SG4 run on NiAs-type BaO, [1-100] axis strained uniaxially by +1.2% finished: total (electronic + ionic) dielectric constant = 28.3; vs experimental value: unstrained BaO (rocksalt, Fm-3m): static permittivity = 34
r²SCAN run on β-Ag2CdI4 (space group No. 121), under biaxial strain of +2.4% in the (100) plane, other dimensions fixed finished: total (electronic + ionic) dielectric constant = 6.4